First-principles data

Q: What does LDA give for YScP2 in P4/mmm?
A: The volume per atom is 19.6 Å^3/atom.

Task: estimate the PBE+D3(BJ) result for MoReS2Se2 in P3m1.
Answer: volume per atom 18.1 Å^3/atom

Q: What does rev-vdW-DF2 give for HfSSe in P3m1 (+0.5% biaxial strain in the (0001) plane)?
A: The volume per atom is 23.3 Å^3/atom.

Task: estimate the AM05 result for CaAu2Cd in Fm-3m.
Answer: volume per atom 20.4 Å^3/atom

Task: estimate the PET-OMat-S (machine-learned potential) result for orthorhombic HfZrTi2Si4 in Pmmm (at 20 GPa).
Answer: volume per atom 14.3 Å^3/atom

Q: What does PET-OMAD-S (machine-learned potential) give for WMo in Cmmm (-1.5% biaxial strain in the (010) plane)?
A: The volume per atom is 15.3 Å^3/atom.

Task: estimate the PBEsol result for hexagonal LuCuSn in P63mc (-0.8% biaxial strain in the (10-10) plane).
Answer: volume per atom 19.6 Å^3/atom

Task: estimate the PET-MAD-S 1.6 (machine-learned potential) result for rhombohedral Si5C3Ge2 in R3m (-0.5% biaxial strain in the (0001) plane).
Answer: volume per atom 13.8 Å^3/atom